DFT results

Task: estimate the r²SCAN result for an O atom (bonded to 3 In and 1 Zn; 2.94 Å from the defect) at an O vacancy with one H 2.0 Å away (charge -1; as H on metal; the missing O was bonded to 3 In and 1 Ga; the metals nearest to the vacant site are Ga at 1.8 Å, In at 1.8 Å, In at 2.2 Å, In at 2.4 Å and Ga at 3.8 Å) in amorphous In-Ga-Zn oxide (In:Ga:Zn = 3:2:1) (remark: not checked against measurements; a learned potential made the glass; it may ionize in a larger cell; metals trap two of the electrons, and in HSE06 such forms are almost never as stable as charge +1; without the cell's charged background, about 0.2 eV higher per unit of positive charge; with the core hole its sign may differ).
Answer: initial-state O 1s binding-energy shift (relative to its element's mean in the defect-free film) -0.20 eV and initial-state O 1s binding-energy shift (relative to the same atom without the defect) -0.15 eV

Task: estimate the r²SCAN result for an O atom (bonded to 3 Ga; 3.64 Å from the defect) at interstitial H (charge +1; as a hydroxyl; nearest metals Ga at 2.3 Å, Ga at 2.5 Å, Ga at 2.6 Å, Ga at 3.0 Å and Ga at 3.2 Å) in a-In-Ga-O (cation ratio In:Ga = 1:5) (remark: not checked against measurements; a learned potential made the glass; without the cell's charged background, about 0.2 eV higher per unit of positive charge; with the core hole its sign may differ).
Answer: initial-state O 1s binding-energy shift (relative to its element's mean in the defect-free film) 0.42 eV and initial-state O 1s binding-energy shift (relative to the same atom without the defect) 0.23 eV